First-principles data

Crystal & Space group & Theory & Result \\
\hline
tetragonal Sr$_{2}$FeO$_{3}$Br & P4/nmm, no. 129 & r2SCAN meta-GGA & antiferromagnetic transition temperature 349 K; T$_{MF}$ 780 K; Curie-Weiss temperature θ$_{CW}$ -729 K; spin-wave bandwidth 87 meV; fastest spin-wave speed 37 km s⁻¹ \\
trigonal ThAu$_{2}$P$_{2}$ & P$\bar{3}$m1, no. 164 & r2SCAN meta-GGA & m$_{e}$* (∥ ab) 0.28 m_0; m$_{e}$*[001] 0.21 m_0 \\